At the PBE+D3 level, Si2GeO6 [C222] ([100] axis strained by +2.4%, remaining dimensions unchanged) shows an energy relative to the unstrained structure of 4.524 meV per atom and a uniaxial stress (+ tensile, − compressive) of 4.106 GPa.
According to GFN1-xTB (tight binding), 4H-germanium [P63/mmc] (+2.25% shear, axes [1-100] and [0001]) has an energy relative to the unstrained structure of 1.056 meV per atom and a τ of 0.620 GPa.
According to DFT-PBEsol, ordered TlTa0.5Nb0.5O3 [P4/mmm] ([110] axis strained by +3%, remaining dimensions unchanged) has an energy relative to the unstrained structure of 11.08 meV per atom and a uniaxial stress (+ tensile, − compressive) of 9.208 GPa.
According to SevenNet-0 (machine-learned potential), ordered Hf0.5Zr0.25Ti0.25N [C2/m] (+1.5% shear, axes [001] and [010]) has an energy relative to the unstrained structure of 0.878 meV per atom and a τ of 1.647 GPa.